Mg2ScNbO6 (magnesium scandium niobium oxide) in P4/mmm was studied in PBEsol, where its volume per atom equals 12.4 Å^3/atom.
InBP2 in P-4m2 was studied in PBEsol, where its volume per atom equals 17.5 Å^3/atom.
Within MACE-MPA-0 (machine-learned potential), MgCuZn4O6 (magnesium copper zinc oxide) in P3m1 (biaxial ε∥ = +1.5%, (0001) plane) is found to have a volume per atom of 12.4 Å^3/atom.
Within PBEsol, lanthanum nickel borocarbide in I4/mmm (remark: doubtful) is found to have a DOS within ~0.2 eV of EF of 0.368 states/eV per atom.
Within HSE06, c-hafnium dioxide is found to have a theoretical band gap of 5.46 eV. When HfO2 (phase not stated) is measured, the band gap is 5.5 eV (approximate).
Within r²SCAN, lanthanum hexaboride in Pm-3m (uniaxial [001] strain of -1.5%) is found to have a DOS within ~0.2 eV of EF of 0.121 states/eV per atom, a strain energy of 3.697 meV/atom and a uniaxial stress (tension positive) of -7.632 GPa.
BaSnHf2O6 in P4/mmm (at 10 GPa) was studied in SevenNet-0 (machine-learned potential), where its volume per atom equals 13.8 Å^3/atom.
Within PBE, Ca2NiVO6 (calcium nickel vanadium oxide) in P4/mmm is found to have a density ρ of 4.395 g/cm3, a mean nearest-neighbour distance of 2.005 angstrom, a cell parameter a of 3.818 angstrom, a cell length c of 7.408 angstrom and an average nearest-neighbor distance at the 6-coordinate Ni site of 1.898 angstrom.